Computed values

RPBE//rev-vdW-DF2 predicts that adsorbed CH2C on Ru(0001) (remark: the same calculation in rev-vdW-DF2 missed its lab check) has a formation energy (against CH4(g) and H2(g)) of 2.06 eV.
rev-vdW-DF2 predicts that adsorbed CCCHCHCCHO on Mo(111) (remark: this method missed its lab check) has a formation energy (against CH4(g), H2O(g) and H2(g)) of 4.42 eV.